Computed values

compound	space group	system	theory	remark	result
indium gallium zinc oxide	P2/m, #10	O vacancy, Ga and Zn ordered in rows, charge 0, on the O site with 2 Ga at 1.88 to 2.15 Å and 2 Zn at 1.97 Å	r2SCAN meta-GGA	the vacancy's electrons may be shared out unevenly	Q_Ga (Bader, single atom at r = 1.6 Å from the defect centre) 1.30 e; average partial charge from Bader analysis of 2 zinc atoms 1.7 Å away from the defect center 1.02 e; Q_Ga (Bader, single atom at r = 2.4 Å from the defect centre) 1.87 e; Q_O (Bader, single atom at r = 2.5 Å from the defect centre) -1.30 e; average partial charge from Bader analysis of 2 oxygen atoms 2.6 Å away from the defect center -1.30 e; Q_O (Bader, single atom at r = 2.9 Å from the defect centre) -1.29 e
bare (010) face of beta-Ga2O3	-	surface Ga atom (bonded to 4 O; 1.5 Å below the surface's top heavy atom; one of 4 alike)	r²SCAN on r²SCAN+rVV10 geometries	the surface is metastable, as it has a lower form	Bader effective charge of gallium in the ground state 1.89 e; Bader atomic charge q(Ga) in the core-hole final state, hole charge counted 2.29 e
GaN(10-10), with one F on each top Ga and one H on each top N	-	surface Ga atom (bonded to 4 N; 2.5 Å below the surface's top heavy atom; one of 6 alike)	r²SCAN on r²SCAN+rVV10 geometries	-	Bader effective charge of gallium in the ground state 1.64 e; Bader atomic charge q(Ga) in the core-hole final state, hole charge counted 1.97 e
zinc-blende GaAs	F-43m	vacancy of As next to a vacancy of Ga, charge -2, atom: Ga with 4 As at 2.41 to 2.48 Å, 3.9 Å from the defect	r2SCAN meta-GGA	-	ground-state partial charge on gallium from Bader analysis 0.63 e; change in Ga Bader charge relative to the perfect crystal -0.04 e